First-principles data

compound, case, functional, remark, result
clean monoclinic ZrO₂(001), "ordered monolayer of the carboxylic acid C19H38O2 (R-COOH → RCOO* + H*, R = octadecyl, H* on a surface anion), areal density 3.73 nm⁻², 1-molecule supercell", BEEF-vdW on rev-vdW-DF2 geometries, not checked against measurements; the surface may rebuild to a lower form; includes a rearrangement of the surface, "reaction energy per molecule (from the uncoated surface and the gas, negative if favourable) -2.75 eV"
Ir(111) (clean surface), "ordered monolayer of the alcohol C12H26O (R-OH → RO* + ½ H2, R = dodecyl), areal density 3.93 nm⁻², 1-molecule supercell", BEEF-vdW on rev-vdW-DF2 geometries, not checked against measurements; a thicker slab probably binds a little more strongly, "reaction energy per molecule (from the uncoated surface and the gas, negative if favourable) -0.42 eV"
Pt(111) (clean surface), "ordered monolayer of the phosphonic acid C8H19O3P (R-PO(OH)2 → RPO3H* + ½ H2, R = octyl), areal density 4.28 nm⁻², 2-molecule supercell", rev-vdW-DF2, not checked against measurements; includes a rearrangement of the surface, "reaction energy per molecule (from the uncoated surface and the gas, negative if favourable) -1.38 eV; reaction energy per area (from the uncoated surface and the gas, negative if favourable) -5.9 eV/nm²"
clean rutile TiO₂(110) slab, "ordered monolayer of the phosphonic acid C7H9O3P (R-PO(OH)2 → RPO3H* + H*, R = benzyl, H* on a surface anion), areal density 2.61 nm⁻², 1-molecule supercell", optB88-vdW on rev-vdW-DF2 geometries, not checked against measurements; sensitive to the slab's thickness, "reaction energy per molecule (from the uncoated surface and the gas, negative if favourable) -3.13 eV"
"hydroxylated rutile SnO2(110), with 4.7 terminal OH and 4.7 bridging OH per nm²", "ordered monolayer of the aminosilane C14H16F17NSi (O-H* + R-SiMe2(NMe2) → O-SiMe2R* + HNMe2, R = 1H,1H,2H,2H-perfluorodecyl), areal density 2.33 nm⁻², 1-molecule supercell", rev-vdW-DF2, not checked against measurements; sensitive to the slab's thickness, "reaction energy per molecule (from the uncoated surface and the gas, negative if favourable) -1.28 eV; reaction energy per area (from the uncoated surface and the gas, negative if favourable) -3.0 eV/nm²"